Simulation summary

Calculations on a single N-for-O substitution in amorphous-phase InGaZnO$_{4}$ (at an O site with original bond lengths of 1.83 and 1.85 Å (Ga–O) and 1.96 Å (Zn–O)) with DD-PBE0 (remark: a learned potential made the glass; not checked against measurements, and a related check on crystals missed; one site in one model) yield an energy change on filling the oxygen vacancy from ½N$_{2}$ (charge 0 before and -1 after, Fermi level at the conduction band edge, negative if favourable) of -0.33 eV and an energy change on filling the oxygen vacancy from ½N$_{2}$ (charge +2 before and -1 after, Fermi level at the conduction band edge, negative if favourable) of -1.15 eV.

Calculations on HfAs2 (Pnma) (r2SCAN structure, axes b < a < c) with HSE06 + Boltzmann transport with a constant mean free path (remark: the same calculation in r2SCAN missed its lab check; a component's sign depends on the scattering that is assumed; so anisotropic that a polycrystal's value can lie far from the mean) yield an ordinary Hall coefficient R$_{0}$ at 295 K in a weak field parallel to a (negative for electron-like carriers) of 53.7 ×10⁻¹⁰ m³/C, a low-field Hall coefficient R$_{0}$ for H ∥ b at T = 295 K of -30.5 ×10⁻¹⁰ m³/C, an ordinary part of the weak-field Hall coefficient at 295 K for H//c (R$_{H}$ < 0 if electron-like) of 22.2 ×10⁻¹⁰ m³/C and an ordinary ⟨R$_{H}$⟩ (295 K, B → 0, orientation average) of 15.1 ×10⁻¹⁰ m³/C.

Calculations on the aqueous cleavage of the Si-Si bond of Si(OH)3-SiH3 (a cluster model of silicon) by HF (3 further explicit waters, etchant at 1 mol/L, associative path) with ωB97M-V/SMD//B3LYP-D4 (remark: this method missed its lab check; the change with temperature is unreliable) yield a Gibbs energy of activation at 80 °C taken as the largest increase from the reactants or any preceding minimum of 81.4 kJ mol⁻¹ and a common logarithm of the transition-state theory (TST) rate per bond per second in 1 molar etchant at 80 °C of 0.8.

With LAK on r2SCAN geometries, we obtain for an In atom (neighbours O at 2.08, 2.12, 2.19, 2.19, 2.22 and 2.29 Å; nearest metal In at 3.01 Å; 4.08 Å from the defect) at interstitial H (charge 0; as H on metal; nearest metals In at 2.0 Å, In at 2.1 Å, Zn at 3.1 Å, In at 3.2 Å and In at 3.5 Å) in amorphous indium-zinc oxide (5:1 In:Zn) (remark: a learned potential made the glass; the structure isn't a minimum in HSE06; the isotropic part lacks core polarization; this form is never the stable one in HSE06) an isotropic hyperfine interaction with the indium-115 nucleus of -74.0 MHz, a principal ¹¹⁵In hyperfine coupling constant of least magnitude of -63.2 MHz, a ¹¹⁵In hyperfine interaction along the principal axis of second-strongest coupling of -78.2 MHz and a principal value of A(¹¹⁵In) with the largest magnitude of -80.5 MHz.

With transition-state theory on optB88-vdW//r2SCAN+rVV10, we obtain for the reaction Ru(tmm)(CO)3 → Ru(tmm)(CO)2* + CO (Ru(tmm)(CO)3 = tricarbonyl(trimethylenemethane)ruthenium) at a full inhibitor layer of 2,2,6,6-tetramethyl-3,5-heptanedione (enol) (bound by Hthd + OH* → C11H19O2* + H2O; 1.4 per nm²) on amorphous SiO$_{2}$ film surface with an areal OH density of 4.1/nm² (surface cell area 1.45 nm², p = 10 Pa) (remark: not checked against measurements; an unconfirmed saddle; one patch of a glass that a learned potential made; the reference layer relaxed to a lower form; the slab has a lower form; with estimated vibrations) an Arrhenius activation energy referenced to the adsorbed state at 250 °C of 2.13 eV, a common logarithm of the forward reaction rate coefficient (per second, from the adsorbed state) at 250 °C of -8.6, a common logarithm of the rate coefficient for the reverse process (per second) at 250 °C of 7.9 and a log10 of the reactive uptake coefficient at 250 °C of -20.0.

Calculations on the band of the antisymmetric Si-H stretch of SiH3 bonded to Si (one mode per cell) at the reacting site after the step Si2H6(g) → Si2H5* + H* (at two bonded surface atoms (bare Si and bare Si)) on H-terminated Si(110) (apart from the reaction site) (slab model with a cell area of 1.3 nm²) with PBEsol (remark: not checked against measurements; the product may have lower forms) yield an integrated IR absorption intensity per cell, polarised along the surface normal of 0.3 km/mol.

Calculations on Co(acac)2 adsorbate on a clean Cu(111) slab (non-dissociative adsorption, θ = 0.67 nm⁻²) with r2SCAN+rVV10 yield a shortest bond length between an Co atom of the adsorbate and an Cu atom of the surface of 2.67 Å, a maximum change in Co–O bond length upon adsorption of -0.047 Å and a largest-magnitude change in C-C bond length on adsorption (signed) of 0.011 Å.

With ωB97M-V/SMD//B3LYP-D4, we obtain for the aqueous cleavage of the Si-Cl bond of Si(SiH3)3-Cl (a cluster model of silicon after a halogen's etch) by HF (3 further explicit waters, etchant at 1 mol/L, associative path) (remark: this method missed its lab check; the change with temperature is unreliable; rough, as its top isn't a saddle; a lower path may exist) a Gibbs energy of activation at 80 °C taken as the largest increase from the reactants or any preceding minimum of 70.2 kJ mol⁻¹ and a common logarithm of the transition-state theory (TST) rate per bond per second in 1 molar etchant at 80 °C of 2.5.